Simulation summary

DFT (r2SCAN) predicts that Ni at the Σ5 (310)[001] symmetric tilt grain boundary in fcc Ag (substituting on the most open Ag site, one solute atom per 1.07 nm²) (remark: this method missed its lab check) has an impurity segregation energy with respect to the substitutional position in bulk Ag (negative = attractive) of 0.58 eV.